First-principles data

Meep, on r2SCAN predicts that Zr$_{2}$Pd$_{2}$In [P4/mbm] (gap: HSE06) has a mask-induced best-focus difference between two pitches of 10.9 nm and an image contrast of the mask's dense lines of 92.1 %.
Meep, on r2SCAN with the gap of HSE06 predicts that AlGeSe [R-3m] (gap: HSE06) has a mask-induced best-focus difference between two pitches of 7.6 nm and an image contrast of the mask's dense lines of 92.4 %.
Meep, on r2SCAN predicts that PrZn$_{5}$ [P6/mmm] (gap: HSE06) has a mask-induced best-focus difference between two pitches of 17.6 nm and an image contrast of the mask's dense lines of 93.1 %.
an index that was given by hand predicts that La$_{2}$UTc$_{2}$ [P4/mbm] (gap: HSE06) (remark: with an index that was given by hand) has a mask-induced best-focus difference between two pitches of 13.0 nm, a thickness for OD 3 at 193 nm of 88 nm, an image contrast of the mask's dense lines of 95.6 %, a Re(ñ) of the film at 193 nm of 1.04 and an imaginary part of the film's refractive index at 193 nm of 1.27.
Meep, on r2SCAN gives Sc$_{4}$SiTe$_{3}$ [P2/c] (gap: HSE06) a mask-induced best-focus difference between two pitches of 5.8 nm and an image contrast of the mask's dense lines of 96.5 %.
Meep, on PBEsol predicts that YHf2Ru3 [P4/mmm] (gap: HSE06) has a mask-induced best-focus difference between two pitches of 7.7 nm and an image contrast of the mask's dense lines of 92.7 %.
Meep, on r2SCAN+rVV10 predicts that Hf$_{3}$CBi [Cmcm] (gap: HSE06) has a mask-induced best-focus difference between two pitches of 5.7 nm and an image contrast of the mask's dense lines of 95.2 %.
Meep, on r2SCAN predicts that γ-Nb4N3 [I4/mmm] (gap: HSE06) has a mask-induced best-focus difference between two pitches of 5.5 nm and an image contrast of the mask's dense lines of 96.6 %.
Meep, on r2SCAN+rVV10 with the gap of HSE06 gives CaIn$_{2}$P$_{2}$ [P6$_{3}$/mmc] (gap: HSE06) a mask-induced best-focus difference between two pitches of 11.7 nm and an image contrast of the mask's dense lines of 91.5 %.
Meep, on r2SCAN gives dicalcium cuprate [Immm] (gap: own) a mask-induced best-focus difference between two pitches of 16.5 nm and an image contrast of the mask's dense lines of 99.9 %.
Meep, on r2SCAN+rVV10 gives In$_{5}$Te$_{6}$ [C2/m] (gap: HSE06) a mask-induced best-focus difference between two pitches of 9.6 nm and an image contrast of the mask's dense lines of 95.1 %.
an index that was given by hand gives Ti$_{4}$Co$_{3}$ [R-3] (gap: HSE06) (remark: with an index that was given by hand) a mask-induced best-focus difference between two pitches of 13.9 nm, a thickness for OD 3 at 193 nm of 40 nm, an image contrast of the mask's dense lines of 91.2 %, a Re(ñ) of the film at 193 nm of 0.96 and an imaginary part of the film's refractive index at 193 nm of 2.80.
Meep, on PBEsol predicts that Y2ScTe4 [C2/m] (gap: HSE06) has a mask-induced best-focus difference between two pitches of 7.2 nm and an image contrast of the mask's dense lines of 94.3 %.
an index that was given by hand gives ZrTi$_{3}$N$_{4}$ [Cmmm] (gap: HSE06) (remark: with an index that was given by hand) a mask-induced best-focus difference between two pitches of 7.4 nm, a thickness for OD 3 at 193 nm of 59 nm, an image contrast of the mask's dense lines of 99.2 %, a Re(ñ) of the film at 193 nm of 2.62 and an imaginary part of the film's refractive index at 193 nm of 1.74.
Meep, on r2SCAN predicts that AgNiPd$_{2}$O$_{6}$ [C2/m] (gap: own) has a mask-induced best-focus difference between two pitches of 10.0 nm and an image contrast of the mask's dense lines of 95.4 %.
Meep, on r2SCAN predicts that La$_{4}$As$_{3}$S [Cmmm] (gap: HSE06) has a mask-induced best-focus difference between two pitches of 5.8 nm and an image contrast of the mask's dense lines of 96.2 %.
Meep, on r2SCAN gives CaPd$_{2}$Ge$_{2}$ [I4/mmm] (gap: HSE06) a mask-induced best-focus difference between two pitches of 8.2 nm and an image contrast of the mask's dense lines of 95.5 %.
Meep, on r2SCAN predicts that Zr$_{3}$Ni$_{4}$As$_{4}$ [Pm] (gap: HSE06) has a mask-induced best-focus difference between two pitches of 5.7 nm and an image contrast of the mask's dense lines of 96.3 %.
Meep, on r2SCAN gives Hf$_{2}$ZrO [Cc] (gap: HSE06) a mask-induced best-focus difference between two pitches of 6.6 nm and an image contrast of the mask's dense lines of 95.5 %.
Meep, on r2SCAN+rVV10 predicts that half-Heusler TiFeSb (gap: HSE06) has a mask-induced best-focus difference between two pitches of 7.5 nm and an image contrast of the mask's dense lines of 94.3 %.
Meep, on r2SCAN gives Rh$_{2}$Se$_{3}$ [Pbcn] (gap: HSE06) a mask-induced best-focus difference between two pitches of 6.7 nm and an image contrast of the mask's dense lines of 98.4 %.
an index that was given by hand predicts that YScS$_{2}$ [R-3m] (gap: HSE06) (remark: with an index that was given by hand) has a mask-induced best-focus difference between two pitches of 6.2 nm, a thickness for OD 3 at 193 nm of 73 nm, an image contrast of the mask's dense lines of 98.8 %, a Re(ñ) of the film at 193 nm of 1.90 and an imaginary part of the film's refractive index at 193 nm of 1.45.
Meep, on r2SCAN gives TiNbAlC [P63mc] (gap: HSE06) a mask-induced best-focus difference between two pitches of 6.7 nm and an image contrast of the mask's dense lines of 93.4 %.